First-principles data

With rev-vdW-DF2, we obtain for SiI2N(C(CH3)(NCH(CH3)2))(CH(CH3)2) adsorbed on Ni-terminated δ-Ni2Si(100) (axes b < a < c) a shortest N–Ni bond length between adsorbate and surface of 1.99 Å, a shortest Si–Ni bond length between adsorbate and surface of 2.16 Å, a shortest bond between an Si atom of the adsorbate and an Si atom of the surface of 2.88 Å, a shortest I–Ni bond length between adsorbate and surface of 2.60 Å, a longest intra-adsorbate C-C bond length of 1.53 Å and a maximum C–N bond distance in the adsorbate of 1.51 Å.
Calculations on NH/Ni(111) with rev-vdW-DF2 yield a shortest N–Ni bond length between adsorbate and surface of 1.82 Å and a N-H bond length of the adsorbed species of 1.03 Å.